Simulation summary

| compound | symmetry | functional | result |
|---|---|---|---|
| Mg2 Ni3 Sn3 | P6₃/mcm | r2SCAN meta-GGA | calculated energy band gap 0.00 eV |
| C₁₃H₈BrClFNO | P-1 | r²SCAN+rVV10 shifted to the HSE06 gap | static index of refraction (electronic only) 1.93; electronic dielectric constant 3.73; refractive index n (λ = 589 nm) 2.08; double refraction at long wavelengths 0.700; Δn(589 nm) 0.949; direct absorption onset at α = 1 μm⁻¹ 3.04 eV |
| Mg(NO₃)₂·6H₂O | P2₁/c | r²SCAN+rVV10 | calculated minimum direct energy gap 4.22 eV |
| Al1 In1 Te3 | Cc | r²SCAN+rVV10 | energy spacing of the two uppermost valence bands 0.11 eV |
| S1 Te1 W1 | F-43m | HSE06 hybrid DFT | calculated energy band gap 0.00 eV |
| Ga1 Ge1 Mn1 | P4/nmm | r2SCAN meta-GGA | absorption cross section per unit volume of a small sphere in water from 400 to 700 nm 12 μm²/μm³; absorption cross section per unit volume of a small sphere in water from 700 to 1350 nm 4.6 μm²/μm³ |
| SrPt6Ga12 | R-3m | r2SCAN meta-GGA | Sr 4d projected DOS at the Fermi level (states/eV per Sr atom) 0.083; Pt 5d projected DOS at the Fermi level (states/eV per Pt atom) 0.11; Ga 4s projected DOS at the Fermi level (states/eV per Ga atom) 0.045; Ga 4p projected DOS at the Fermi level (states/eV per Ga atom) 0.14 |
| Ba3 Ir1 Nd1 O6 | R-3c | r2SCAN meta-GGA | electron effective mass 0.99 m₀ |
| ZnCoO(PO4) | P-1 | r²SCAN+U | heat of formation -1.91 eV/atom |
| Ca2Pd2Bi | Immm | r2SCAN meta-GGA | interband ε_2 at 0.5 eV 9.7; interband ε_2 at 0.75 eV 9.3; interband ε_2 at 1 eV 12; interband ε_2 at 1.25 eV 15; interband ε_2 at 1.5 eV 20; interband ε_2 at 2 eV 18 |
| In3 La2 Mg2 | Cmcm | r2SCAN meta-GGA | 5d-projected electron count per La site in the occupied bands 2.1; band center ε_5d − E_F of occupied La states -1.48 eV; 4f-projected electron count per La site in the occupied bands 0.1; band center ε_4f − E_F of occupied La states -0.98 eV; 5s-projected electron count per In site in the occupied bands 1.2; band center ε_5s − E_F of occupied In states -5.58 eV |
| PdTi4S8 | R-3m | r2SCAN meta-GGA | ε′(633 nm) 5.9; imaginary part of the dielectric constant at a wavelength of 633 nm 9.1 |
| La1 Sn1 Zn1 | P-6m2 | r2SCAN meta-GGA | interband ε_2 at 3 eV 16; interband ε_2 at 5 eV 9.7 |
| Ba2Sr9Ca | P4/mmm | r2SCAN meta-GGA | mass per unit volume 2.64 g/cm3 |
| Cr4 Fe1 | C2/m | r2SCAN meta-GGA | intraband plasma frequency 0.80 eV; rms Fermi velocity ⟨v_F²⟩^(1/2) 2.25 ×10⁵ m/s; interconnect figure of merit ρλ 257 ×10⁻¹⁶ Ω m²; lowest plasma frequency ω_p 0.77 eV; max. plasma freq. 0.83 eV; resistivity × MFP along the best axis 197 ×10⁻¹⁶ Ω m² |
| As1 Fr1 Se3 | P2₁ | r²SCAN+rVV10 shifted to the HSE06 gap | index of refraction along b at a wavelength of 589 nm 2.61; n(589 nm) at 22° from c 2.83; refractive index for 589 nm light polarised at an angle of 32° to the a-axis 3.30 |